Task: estimate the PET-OMAD-S+D3(BJ) (machine-learned potential) result for Al1 In3 P4 (space group Pmm2, orthorhombic) (on the lattice of In3AlAs4).
Answer: polycrystalline shear modulus in the Voigt-Reuss-Hill approximation 32.09 GPa, Young's modulus E in the Hill approximation 77.84 GPa, ν (Hill average) 0.213, longitudinal sound velocity vl (polycrystalline) 4.713 km s⁻¹, aggregate shear-wave velocity VS 2.847 km s⁻¹ and Debye temperature from elastic wave velocities 316.4 K

Q: What does rigid-ion Morse (force field) give for Mg1 O10 Sn4 Zn1 (space group Amm2, orthorhombic)?
A: The polycrystalline shear modulus in the Voigt-Reuss-Hill approximation is 70.71 GPa, the Young's modulus E in the Hill approximation is 183.0 GPa, the ν (Hill average) is 0.294, the longitudinal sound velocity vl (polycrystalline) is 6.454 km s⁻¹, the aggregate shear-wave velocity VS is 3.487 km s⁻¹ and the Debye temperature from elastic wave velocities is 493.7 K.

Task: estimate the rigid-ion Morse (force field) result for Ca1 O6 Sn2 Zn1 (space group R3, rhombohedral).
Answer: polycrystalline shear modulus in the Voigt-Reuss-Hill approximation 61.61 GPa, Young's modulus E in the Hill approximation 159.7 GPa, C11 268.6 GPa, C12 116.1 GPa, C13 72.18 GPa and C33 165.4 GPa

Task: estimate the PET-OMat-S (machine-learned potential) result for Cd3 Pb1 S2 Se2 (space group Pm, monoclinic).
Answer: polycrystalline shear modulus in the Voigt-Reuss-Hill approximation 6.88 GPa, Young's modulus E in the Hill approximation 19.57 GPa, ν (Hill average) 0.423, longitudinal sound velocity vl (polycrystalline) 3.139 km s⁻¹, aggregate shear-wave velocity VS 1.146 km s⁻¹ and Debye temperature from elastic wave velocities 124.2 K

Q: What does SevenNet-0 (machine-learned potential) give for Sc3InN4 (space group Pm-3m)?
A: The polycrystalline shear modulus in the Voigt-Reuss-Hill approximation is 101.6 GPa, the Young's modulus E in the Hill approximation is 260.7 GPa, the C11 is 324.8 GPa, the C12 is 138.3 GPa and the C44 is 107.5 GPa.

Q: What does MACE-MPA-0 (machine-learned potential) give for Hf1 S6 Zr2 (space group P-3m1, trigonal)?
A: The polycrystalline shear modulus in the Voigt-Reuss-Hill approximation is 58.34 GPa, the Young's modulus E in the Hill approximation is 142.2 GPa, the C11 is 271.6 GPa, the C12 is 50.11 GPa, the C13 is 8.10 GPa and the C33 is 137.8 GPa.

Q: What does PET-MAD-S 1.6 (machine-learned potential) give for As1 Ca1 Cd1 I1 (space group Pmm2, orthorhombic)?
A: The polycrystalline shear modulus in the Voigt-Reuss-Hill approximation is 5.49 GPa and the Young's modulus E in the Hill approximation is 15.26 GPa.

Q: What does SevenNet-l3i5 (machine-learned potential) give for Cd4 Pb1 S5 (space group C2/m, monoclinic)?
A: The polycrystalline shear modulus in the Voigt-Reuss-Hill approximation is 26.51 GPa, the Young's modulus E in the Hill approximation is 70.10 GPa, the ν (Hill average) is 0.322, the longitudinal sound velocity vl (polycrystalline) is 4.052 km s⁻¹, the aggregate shear-wave velocity VS is 2.075 km s⁻¹ and the Debye temperature from elastic wave velocities is 246.8 K.

Q: What does SevenNet-0 (machine-learned potential) give for LaZnGa (space group P-6m2)?
A: The polycrystalline shear modulus in the Voigt-Reuss-Hill approximation is 10.37 GPa, the Young's modulus E in the Hill approximation is 29.20 GPa, the C11 is 87.36 GPa, the C12 is 64.45 GPa, the C13 is 48.06 GPa and the C33 is 45.31 GPa.

Task: estimate the PET-OMat-S (machine-learned potential) result for Al1 Ga2 P3 (space group Imm2, orthorhombic) (at 8 GPa).
Answer: polycrystalline shear modulus in the Voigt-Reuss-Hill approximation 49.63 GPa, Young's modulus E in the Hill approximation 129.5 GPa, ν (Hill average) 0.305, longitudinal sound velocity vl (polycrystalline) 6.865 km s⁻¹, aggregate shear-wave velocity VS 3.639 km s⁻¹ and Debye temperature from elastic wave velocities 452.6 K

Task: estimate the SevenNet-0 (machine-learned potential) result for Al1 As5 Ga5 P1 (space group P3m1, trigonal).
Answer: polycrystalline shear modulus in the Voigt-Reuss-Hill approximation 28.80 GPa, Young's modulus E in the Hill approximation 74.92 GPa, C11 100.8 GPa, C12 45.64 GPa, C13 38.35 GPa and C33 117.4 GPa

Q: What does GGA-PBEsol give for cuprite-type Au2O?
A: The polycrystalline shear modulus in the Voigt-Reuss-Hill approximation is 2.15 GPa, the Young's modulus E in the Hill approximation is 6.40 GPa, the C11 is 123.0 GPa, the C12 is 117.2 GPa, the C44 is 1.74 GPa and the ν (Hill average) is 0.491.

Q: What does PET-OMat-S (machine-learned potential) give for As2 Fe1 Ni1 Rb1 (space group I-4m2, tetragonal)?
A: The polycrystalline shear modulus in the Voigt-Reuss-Hill approximation is 23.61 GPa, the Young's modulus E in the Hill approximation is 58.93 GPa, the C11 is 83.93 GPa, the C12 is 25.00 GPa, the C13 is 26.57 GPa and the C33 is 43.54 GPa.

Task: estimate the GGA-PBEsol result for GeSiO4 (space group F-43m).
Answer: polycrystalline shear modulus in the Voigt-Reuss-Hill approximation 41.02 GPa, Young's modulus E in the Hill approximation 111.5 GPa, C11 159.6 GPa, C12 117.5 GPa and C44 63.90 GPa

Task: estimate the MACE-MPA-0 (machine-learned potential) result for Au1 Fe1 Pt2 (space group P4/mmm, tetragonal) (remark: not the ground state).
Answer: polycrystalline shear modulus in the Voigt-Reuss-Hill approximation 69.61 GPa, Young's modulus E in the Hill approximation 187.3 GPa, C11 262.8 GPa, C12 169.4 GPa, C13 169.1 GPa and C33 281.6 GPa

Q: What does MACE-MPA-0+D3(BJ) (machine-learned potential) give for Bi1 Cs2 O4 Sb1 (space group P1, triclinic)?
A: The polycrystalline shear modulus in the Voigt-Reuss-Hill approximation is 12.09 GPa, the Young's modulus E in the Hill approximation is 31.05 GPa, the max. Γ phonon freq. (computed cell) is 578.8 cm⁻¹, the E − E(C2 order, 100% unlike pairs) is 0.949 meV/atom, the ν (Hill average) is 0.284 and the longitudinal sound velocity vl (polycrystalline) is 2.636 km s⁻¹.

Q: What does PET-OMat-S (machine-learned potential) give for Cd1 Hg1 Se1 Te1 (space group I-4m2, tetragonal)?
A: The polycrystalline shear modulus in the Voigt-Reuss-Hill approximation is 13.74 GPa, the Young's modulus E in the Hill approximation is 36.75 GPa, the max. Γ phonon freq. (computed cell) is 156.8 cm⁻¹, the energy relative to the Pmm2 ordering is -1.455 meV/atom, the ν (Hill average) is 0.337 and the longitudinal sound velocity vl (polycrystalline) is 2.945 km s⁻¹.

Task: estimate the GGA-PBE result for rhombohedral NaNbO3 (space group R3c, rhombohedral).
Answer: polycrystalline shear modulus in the Voigt-Reuss-Hill approximation 43.38 GPa, Young's modulus E in the Hill approximation 114.1 GPa, structural energy difference relative to the R-3 form 9.02 meV/atom, ν (Hill average) 0.315 and longitudinal sound velocity vl (polycrystalline) 6.037 km s⁻¹

Task: estimate the PET-MAD-S 1.6 (machine-learned potential) result for SnAs2S4 (space group Pnma).
Answer: polycrystalline shear modulus in the Voigt-Reuss-Hill approximation 8.27 GPa, Young's modulus E in the Hill approximation 21.17 GPa, ν (Hill average) 0.279, longitudinal sound velocity vl (polycrystalline) 2.620 km s⁻¹, aggregate shear-wave velocity VS 1.450 km s⁻¹ and Debye temperature from elastic wave velocities 166.9 K

Q: What does GFN1-xTB (tight binding) give for C4 Si3 Sn1 (space group P-43m, cubic)?
A: The polycrystalline shear modulus in the Voigt-Reuss-Hill approximation is 116.2 GPa, the Young's modulus E in the Hill approximation is 289.9 GPa, the C11 is 297.8 GPa, the C12 is 138.2 GPa and the C44 is 149.4 GPa.

Q: What does PET-MAD-S 1.6 (machine-learned potential) give for Al6 Ta1 Ti1 (space group P-6m2, hexagonal)?
A: The polycrystalline shear modulus in the Voigt-Reuss-Hill approximation is 43.00 GPa, the Young's modulus E in the Hill approximation is 113.8 GPa, the C11 is 187.4 GPa, the C12 is 131.3 GPa, the C13 is 42.85 GPa and the C33 is 177.0 GPa.

Task: estimate the GGA-PBE result for Sc3BTl (space group Pm-3m) (remark: doubtful: differences from other cells or methods may come from unequal k-meshes, smearings or other settings).
Answer: polycrystalline shear modulus in the Voigt-Reuss-Hill approximation 54.21 GPa, Young's modulus E in the Hill approximation 131.6 GPa, C11 159.1 GPa, C12 35.34 GPa, C44 49.62 GPa and ν (Hill average) 0.214

Q: What does PET-MAD-S 1.6 (machine-learned potential) give for Ti2WMoC4 (space group C2/m)?
A: The polycrystalline shear modulus in the Voigt-Reuss-Hill approximation is 148.7 GPa, the Young's modulus E in the Hill approximation is 375.0 GPa, the ν (Hill average) is 0.261, the longitudinal sound velocity vl (polycrystalline) is 7.307 km s⁻¹, the aggregate shear-wave velocity VS is 4.156 km s⁻¹ and the Debye temperature from elastic wave velocities is 634.0 K.

Q: What does PET-OMat-S (machine-learned potential) give for Al2 Ga1 N4 Sc1 (space group R-3m, rhombohedral)?
A: The polycrystalline shear modulus in the Voigt-Reuss-Hill approximation is 147.2 GPa, the Young's modulus E in the Hill approximation is 360.7 GPa, the C11 is 454.8 GPa, the C12 is 121.7 GPa, the C13 is 79.04 GPa and the C33 is 502.5 GPa.